DFT results

Crystal & Symmetry & Theory & Result \\
\hline
orthorhombic Ca$_{2}$Pt$_{8}$P & No. 38 & DFT-r2SCAN & electrons per atom (filled shells, Pt 5d) 9.0; band centre from the Fermi level (filled shells, Pt 5d) -3.31 eV; electrons per atom (filled shells, P 3p) 3.5; band centre from the Fermi level (filled shells, P 3p) -5.65 eV \\
cubic K$_{2}$Sn$_{2}$S$_{3}$ & No. 199 & r2SCAN+rVV10 & electrons per atom (filled shells, K 3p) 6.0; band centre from the valence band top (filled shells, K 3p) -13.62 eV; electrons per atom (filled shells, Sn 5s) 1.7; band centre from the valence band top (filled shells, Sn 5s) -5.94 eV; electrons per atom (filled shells, Sn 5p) 1.9; electrons per atom (filled shells, S 3p) 4.9 \\
monoclinic Y$_{2}$ScZrN$_{4}$ & No. 10 & DFT-r2SCAN & electrons per atom (filled shells, N 2p) 4.2; band centre from the Fermi level (filled shells, N 2p) -3.93 eV \\
monoclinic C$_{9}$H$_{7}$NS$_{2}$ & No. 14 & r2SCAN+rVV10 & electrons per atom (filled shells, C 2p) 2.8; band centre from the valence band top (filled shells, C 2p) -5.12 eV; electrons per atom (filled shells, H 1s) 0.7; band centre from the valence band top (filled shells, H 1s) -6.53 eV; electrons per atom (filled shells, N 2p) 3.6; band centre from the valence band top (filled shells, N 2p) -7.08 eV \\
monoclinic C$_{18}$H$_{15}$IO & No. 4 & r2SCAN+rVV10 & electrons per atom (filled shells, C 2p) 2.9; band centre from the valence band top (filled shells, C 2p) -4.36 eV; electrons per atom (filled shells, H 1s) 0.7; band centre from the valence band top (filled shells, H 1s) -5.30 eV; electrons per atom (filled shells, O 2p) 4.4; band centre from the valence band top (filled shells, O 2p) -3.52 eV \\
orthorhombic ZrNiIn & No. 51 & DFT-r2SCAN & electrons per atom (filled shells, Zr 4d) 3.1; band centre from the Fermi level (filled shells, Zr 4d) -2.28 eV; electrons per atom (filled shells, Ni 3d) 8.8; band centre from the Fermi level (filled shells, Ni 3d) -2.21 eV; electrons per atom (filled shells, In 5s) 1.1; band centre from the Fermi level (filled shells, In 5s) -6.31 eV \\
triclinic CsKGeTe$_{3}$ & No. 2 & r2SCAN+rVV10 & electrons per atom (filled shells, Cs 5p) 6.0; band centre from the valence band top (filled shells, Cs 5p) -8.10 eV; electrons per atom (filled shells, K 3p) 6.0; band centre from the valence band top (filled shells, K 3p) -13.67 eV; electrons per atom (filled shells, Ge 4s) 1.4; band centre from the valence band top (filled shells, Ge 4s) -8.96 eV \\
orthorhombic LaCuSn$_{2}$ & No. 63 & DFT-r2SCAN & electrons per atom (filled shells, La 5d) 2.2; band centre from the Fermi level (filled shells, La 5d) -2.41 eV; electrons per atom (filled shells, La 4f) 0.2; band centre from the Fermi level (filled shells, La 4f) -1.64 eV; electrons per atom (filled shells, Cu 3d) 9.7; band centre from the Fermi level (filled shells, Cu 3d) -3.69 eV \\